{"compound": "MnHf(AsO4)2", "space_group": "I-4m2", "method": "r2SCAN+U", "magnetization M [Bohr magnetons per atom]": 0.00}
{"compound": "Au2BaGeSe3S", "space_group": "P1", "method": "r2SCAN+rVV10 shifted to the HSE06 gap", "static refractive index n(0)": 2.70, "electronic part of the relative permittivity (εel)": 7.26, "n at 589 nm": 3.01, "long-wavelength birefringence": 0.218, "589 nm birefringence": 0.315, "optical absorption edge at 1 μm⁻¹ (direct transitions only) [eV]": 2.30}
{"compound": "C11H6Cl2FN", "space_group": "P-1", "method": "r2SCAN+rVV10", "mean net atomic charge of C from Bader analysis [e]": 0.17, "mean net atomic charge of H from Bader analysis [e]": 0.09, "mean net atomic charge of N from Bader analysis [e]": -1.33, "mean net atomic charge of Cl from Bader analysis [e]": -0.23, "mean net atomic charge of F from Bader analysis [e]": -0.69}
{"compound": "Pd4Mg3Ca2", "space_group": "Cmce", "method": "r²SCAN", "principal component of the electric field gradient at the calcium site [×10²¹ V/m²]": 1.30, "asymmetry parameter of the electric field gradient at Ca": 0.34, "magnitude of CQ(Ca) [MHz]": 1.28, "frequency of the uppermost Ca NQR line [MHz]": 0.272}
{"compound": "C6H9N5Pd", "space_group": "P-1", "method": "r²SCAN", "non-SOC r2SCAN band gap [eV]": 3.40}
{"compound": "PbPaCl6", "space_group": "P-31c", "method": "r2SCAN+rVV10", "magnetic moment at the Pa site [μB]": 0.93}
{"compound": "NpLiRbBr5", "space_group": "C2/c", "method": "r2SCAN+U", "first-neighbor distance r(Li–Br) [Å]": 2.52, "first-neighbor distance r(Np–Br) [Å]": 2.90, "first-neighbor distance r(Rb–Br) [Å]": 3.43}
{"compound": "NiB", "space_group": "Pnma", "method": "r²SCAN", "ωp [eV]": 4.65, "square root of the mean-square Fermi velocity [×10⁵ m/s]": 4.25, "ρ0λ product [×10⁻¹⁶ Ω m²]": 10.1, "lowest free-carrier plasma energy [eV]": 4.14, "ωp,max [eV]": 5.36, "product of bulk resistivity and mean free path (ρ0λ) along the optimal axis [×10⁻¹⁶ Ω m²]": 7.42}
{"compound": "Li2Mn2S3O12", "space_group": "C2/c", "method": "r2SCAN+U", "Mn 3d electron count per atom (filled states)": 5.2, "manganese 3d band centre (filled states only, valence band top at zero) [eV]": -1.71, "S 3p electron count per atom (filled states)": 1.2, "sulfur 3p band centre (filled states only, valence band top at zero) [eV]": -7.04, "O 2p electron count per atom (filled states)": 5.0, "oxygen 2p band centre (filled states only, valence band top at zero) [eV]": -3.79}
{"compound": "ZnRhMg", "space_group": "Amm2", "method": "r²SCAN", "imaginary part of the dielectric constant due to interband transitions at 0.5 eV": 35, "imaginary part of the dielectric constant due to interband transitions at 0.75 eV": 22, "imaginary part of the dielectric constant due to interband transitions at 1 eV": 30, "imaginary part of the dielectric constant due to interband transitions at 1.25 eV": 29, "imaginary part of the dielectric constant due to interband transitions at 1.5 eV": 27, "imaginary part of the dielectric constant due to interband transitions at 2 eV": 17}
{"compound": "C14H13N3O6", "space_group": "P21", "method": "HSE06", "calculated bandgap energy [eV]": 3.01}
{"compound": "Sn2PdAgF11", "space_group": "C2/m", "method": "HSE06", "calculated minimum vertical gap between the valence and conduction bands [eV]": 2.60}
{"compound": "Pd2PtAu", "space_group": "R-3m", "method": "r²SCAN", "enthalpy of formation [eV/atom]": -0.04}
{"compound": "K6Si2O7", "space_group": "P2_1/c", "method": "r²SCAN", "energy above the hull (EAH) [meV/atom]": 0.0, "cohesive energy (E_coh) [eV/atom]": 4.66, "calculated density [g/cc]": 2.63}
{"compound": "Cu4RhMg5", "space_group": "P4/mmm", "method": "r²SCAN", "stiffness coefficient c11 [GPa]": 116, "stiffness coefficient c12 [GPa]": 71.8, "stiffness coefficient c13 [GPa]": 67.9, "stiffness coefficient c33 [GPa]": 112, "stiffness coefficient c44 [GPa]": 68.1, "stiffness coefficient c66 [GPa]": 74.4}
{"compound": "Zn3Cu2Mg4", "space_group": "C2/m", "method": "r²SCAN", "unscreened Drude plasma energy [eV]": 6.55, "lowest bare plasma energy over all polarisations [eV]": 5.74, "lowest plasmon energy [eV]": 12.14, "−Re(ε)/Im(ε) at a wavelength of 633 nm": 0.75, "solar absorptance of an opaque sample [%]": 24, "VLT (10 nm film) [%]": 17}
{"compound": "IrFeSrP2", "space_group": "I-4m2", "method": "r²SCAN", "calculated density [g/cc]": 7.27}
{"compound": "CeLaSi3", "space_group": "Cmcm", "method": "r²SCAN", "(ρλ)_max (worst transport axis) [×10⁻¹⁶ Ω m²]": 46.2}
{"compound": "PBr5", "space_group": "Pbcm", "expt.": "formation enthalpy = -269.9 kJ/mol (298.15 K)", "method": "r2SCAN+rVV10", "enthalpy of formation [eV/atom]": -0.35}
{"compound": "AlPd2Y2", "space_group": "Immm", "method": "r²SCAN", "σ_abs/V for a small spherical nanoparticle in water at λ = 400–700 nm [μm²/μm³]": 28, "σ_abs/V for a small spherical nanoparticle in water at λ = 700–1350 nm [μm²/μm³]": 5.0}
{"compound": "DyAs", "space_group": "Fm-3m", "method": "r²SCAN", "imaginary part of the dielectric constant due to interband transitions at 3 eV": 9.3, "imaginary part of the dielectric constant due to interband transitions at 5 eV": 9.5}
{"compound": "Rb2Ce2MgSe6", "space_group": "C2/m", "method": "r2SCAN+rVV10", "V/N [Å³/atom]": 32.4}
{"compound": "Ni2LaSi2", "space_group": "P4/nmm", "method": "r²SCAN", "shear modulus of elasticity [GPa]": 63.3, "modulus of elasticity in tension [GPa]": 163, "ν": 0.29, "calculated density [g/cc]": 6.45, "K [GPa]": 129, "universal anisotropy index A^U": 0.79}
{"compound": "TlLaMgTe3", "space_group": "Cmcm", "method": "r2SCAN+rVV10", "mean net atomic charge of Tl from Bader analysis [e]": 0.54, "mean net atomic charge of La from Bader analysis [e]": 1.73, "mean net atomic charge of Mg from Bader analysis [e]": 1.58, "mean net atomic charge of Te from Bader analysis [e]": -1.28}